[DFT-LDA] AgSnSb (space group F-43m), uniaxial ε_[001] = +2.25%, ε⊥ = 0 (remark: without LO-TO splitting): top optical phonon = 111 cm-1